orthorhombic VMo3 (010) surface (Immm), film thickness 8.7 Å by PBEsol => work function 4.7 eV
CaPtGa2, (010) film, approximately 10 Å thick, with Eu on the outermost Ca sites by HISS => work function 2.7 eV
Ca2Pd2Au3 (C2/m), (001) surface, 12.8 Å film by LDA => work function 4.3 eV
MnAsSe4, Se_As⁰ defect in a sheet, 36-atom supercell by PBEsol => work function 5.3 eV